DFT (r2SCAN) run on Ni6SnTeSe (I4mm) finished: Se atomic magnetic moment μ(Se) = 0.03 Bohr magnetons
DFT (r2SCAN) run on Ni3Zn (I4/mmm) finished: energy width ΔE of the hyperbolic window = 0.00 eV, interband ε2 averaged over 800–2500 nm = 44
DFT (r2SCAN) run on NbVFe (Imma) finished: B0 = 172 GPa
hybrid DFT (HSE06) run on Ni2V2O7 (C2/m) finished: largest unsigned sphere-projected magnetic moment among nickel sites = 1.72 Bohr magnetons
DFT (r2SCAN) run on Ta2MnFe3 (P6_3/mmc) finished: volume-normalized absorption cross section of a small nanosphere in water (400–700 nm) = 12 μm²/μm³, volume-normalized absorption cross section of a small nanosphere in water (700–1350 nm) = 3.4 μm²/μm³
DFT (r2SCAN) run on Mn10CuGe5 (I422) finished: mean atomic volume = 14.4 Å³ per atom
DFT (r2SCAN) run on Ta5MnRu6 (Immm) finished: tantalum 5d occupation number per atom = 3.8, occupied Ta 5d band centre relative to EF = -3.82 eV, manganese 3d occupation number per atom = 5.5, occupied Mn 3d band centre relative to EF = -3.31 eV, ruthenium 4d occupation number per atom = 7.3, occupied Ru 4d band centre relative to EF = -3.62 eV
DFT (r2SCAN) run on VPtAl2 (P4/mmm) finished: stiffness coefficient c11 = 266 GPa, stiffness coefficient c12 = 97.1 GPa, stiffness coefficient c13 = 137 GPa, stiffness coefficient c33 = 178 GPa, stiffness coefficient c44 = 124 GPa, stiffness coefficient c66 = 101 GPa
DFT (r2SCAN) run on Y2Ru3Sn5 (Ibam) finished: (ρλ)_max (worst transport axis) = 126 ×10⁻¹⁶ Ω m²
DFT (r2SCAN) run on La5Cu2Sn (I4/mcm) finished: mean atomic volume = 29.6 Å³ per atom
DFT (r2SCAN) run on Ca2Pd2Pt2As3 (I-4m2) finished: shortest Pt–As bond length = 2.39 Å, shortest Pd–As bond length = 2.56 Å, shortest Ca–As bond length = 3.18 Å
DFT (r2SCAN) run on Cs3RbTl2F6 (C2/m) finished: ΔE(VB1–VB2) = 0.00 eV